manganese disulfide (Fd-3m) was studied in r²SCAN, where its plasma frequency equals 0.21 eV, its rms Fermi velocity equals 1.54 ×10⁵ m/s and its spin polarisation of current equals -60 %. Within r²SCAN, Fe7Y3B2 (P63/mmc) is found to have a mean Bader charge (Y) of 1.48 e, a mean Bader charge (Fe) of -0.37 e and a mean Bader charge (B) of -0.91 e. PdP2O7 (P21/c) was studied in r²SCAN, where its volume equals 12 Å³/atom. Sn2PtFeTa2 (I-42d) was studied in r²SCAN, where its mean Bader basin volume (Ta) equals 16.1 Å³, its mean Bader basin volume (Fe) equals 15.6 Å³, its mean Bader basin volume (Pt) equals 24.2 Å³ and its mean Bader basin volume (Sn) equals 20.4 Å³.